Computed values

According to HSE06+BSE, HAlSeO5 (C2/c) (on the lattice of HAlSO5) has a binding energy of the lowest direct exciton of 1.369 eV and a refractive index at 589 nm with excitons of 1.763.